crystal	space group	case	method	remark	ionization potential [eV]	measured
Ga6TeSe2S3	-	two-dimensional crystal	DFT-PBE	doubtful	5.68	-
aluminum nitride (10-10) surface	-	5.4 Å thick film	RPBE	-	5.54	AlN (P63mc): ionisation energy = 9.5 eV (air-exposed epitaxial film, unchanged after sputter and anneal, synchrotron ARUPS)
ordered BiSbSe1.5Te1.5	-	neutral Te vacancy (next to 3 Bi) in a sheet, supercell of 20 atoms	DFT-PBE	doubtful	4.80	-
Ag2O	-	(111) film, about 11 Å thick	DFT-PBEsol	-	5.05	-
antimony telluride	#166	two-dimensional crystal, 3L	revPBE+D3	-	4.60	-
Cd2MgO3 (11-20) surface	#156	5.1 Å thick film	HSE06@PBE	-	6.75	-
Na3HF2 (001) surface	#12	12.7 Å thick film	DFT (LDA)	-	4.67	-
InGaSe2	Cm	sheet, 1 layer	PBE+D3(BJ)	-	5.94	-